Calculated properties

SnGeSSe in SnS-type monolayer form, Ge and Se up, Sn and S down, coherent polarization switching at fixed lattice, s = path length over all atoms by r2SCAN+rVV10 (remark: not checked against measurements) → ΔE at s = 1.4 Å relative to the starting configuration 176.5 meV per 4-atom cell, ΔE at s = 1.57 Å relative to the starting configuration 48.1 meV per 4-atom cell, ΔE at s = 1.74 Å relative to the starting configuration 0.1 meV per 4-atom cell